Computed values

When a (105)-oriented tetragonal Fe₅Co₄ surface in No. 139 is calculated with DFT-r2SCAN, the WF is 4.34 eV.
We ran DFT-r2SCAN on the (041) surface of La3CSb in Cmmm and found that its WF is 2.83 eV.
We ran DFT-r2SCAN on a (010)-oriented orthorhombic Ni₄IrN surface in No. 65 and found that its WF is 4.84 eV.
When a (0001)-oriented hexagonal Ba₃Pd₂ surface in No. 194 is calculated with DFT-r2SCAN, the WF is 1.94 eV.
When a (0001)-oriented trigonal PtSn₄Te₂ surface in No. 164 is calculated with DFT-r2SCAN, the WF is 4.84 eV.
When a (101̄1)-oriented hexagonal ZrZnPb surface in No. 194 is calculated with DFT-r2SCAN, the WF is 4.33 eV.
We ran r2SCAN+rVV10 on a (0001)-oriented rhombohedral TiMoTe₂S₂ surface in No. 166 and found that its WF is 4.89 eV.
When a (100)-oriented orthorhombic LaNi₄Ru surface in No. 65 is calculated with DFT-r2SCAN, the WF is 3.90 eV.
When the (12-3) surface of MnFe3Ga in P21/m is calculated with DFT-r2SCAN, the WF is 3.78 eV.
When a (0001)-oriented trigonal KZr₃O₂N₂ surface in No. 164 is calculated with DFT-r2SCAN, the WF is 2.45 eV.
We ran DFT-r2SCAN on a (001)-oriented tetragonal HfGe surface in No. 141 and found that its WF is 4.43 eV.
When a (116)-oriented tetragonal Ti₆Ru₃ZnAl₂ surface in No. 139 is calculated with DFT-r2SCAN, the WF is 4.31 eV.
When a (031)-oriented orthorhombic LiNi₃Sn₂ surface in No. 58 (non-spin-polarized) is calculated with DFT-r2SCAN, the WF is 4.29 eV.
We ran DFT-PBEsol on the (001) surface of Ni2PtGa3 in Cmmm (no spin) and found that its WF is 4.48 eV.
We ran r2SCAN+rVV10 on the (20-21) surface of GdO in P63/mmc and found that its WF is 3.26 eV.
When the (112) surface of FeGa2 in P4/mmm is calculated with DFT-r2SCAN, the WF is 3.85 eV.
When a (001)-oriented orthorhombic Mo₂NiRu surface in No. 59 (non-spin-polarized) is calculated with DFT-r2SCAN, the WF is 4.79 eV.
We ran DFT-r2SCAN on a (0001)-oriented hexagonal SrPtSb surface in No. 187 and found that its WF is 1.72 eV.
We ran DFT-r2SCAN on a (112̄0)-oriented hexagonal Ti₆N₅ surface in No. 193 and found that its WF is 3.37 eV.
We ran DFT-r2SCAN on a (211)-oriented tetragonal Ca₄MgSn₃ surface in No. 140 and found that its WF is 3.07 eV.
When a (110)-oriented tetragonal Ni₂CuZn₂Si surface in No. 123 (non-spin-polarized) is calculated with DFT-r2SCAN, the WF is 4.75 eV.
When the (10-10) surface of PdBi in P63/mmc is calculated with r2SCAN+rVV10, the WF is 4.29 eV.
When a (100)-oriented orthorhombic La₃GaC surface in No. 62 is calculated with DFT-r2SCAN, the WF is 2.09 eV.
When a (001)-oriented orthorhombic LuY₄Co₄Al₃ surface in No. 63 is calculated with DFT-r2SCAN, the WF is 3.08 eV.
We ran DFT-r2SCAN on a (0001)-oriented trigonal Zr₄Tl₂C₃ surface in No. 164 and found that its WF is 4.37 eV.
When a (130)-oriented orthorhombic CaReO₄ surface in No. 63 is calculated with DFT-r2SCAN, the WF is 4.68 eV.
When a (110)-oriented orthorhombic La₂NiGa₂ surface in No. 63 (non-spin-polarized) is calculated with DFT-r2SCAN, the WF is 2.77 eV.
We ran DFT-r2SCAN on a (011)-oriented orthorhombic Nb₂ZnN surface in No. 63 and found that its WF is 3.93 eV.
We ran DFT-r2SCAN on a (100)-oriented cubic WSi surface in No. 198 and found that its WF is 4.35 eV.
When a (0001)-oriented trigonal PdAlTe₂ surface in No. 164 is calculated with r2SCAN+rVV10, the WF is 3.72 eV.
When a (001)-oriented tetragonal Ru₂TlAs₂ surface in No. 139 is calculated with DFT-r2SCAN, the WF is 3.88 eV.
We ran DFT-r2SCAN on a (112)-oriented tetragonal SmNi₂Si₂ surface in No. 139 (non-spin-polarized) and found that its WF is 4.17 eV.